Simulation summary

The Sb_Sn defect (site 2 of 2) in Sn3Pd12Ca (P4/mmm, no. 123) (1/6 substitution) was studied in DFT (LDA), where its electronic density of states near the Fermi level (within about 0.4 eV) equals 0.503 states/eV per atom.

The neutral Hf_Ta defect in Ta2Hf5C7 (P-1, no. 2) (28-site supercell) was studied in hybrid DFT (HSE06), where its electronic density of states near the Fermi level (within about 0.4 eV) equals 0.140 states/eV per atom.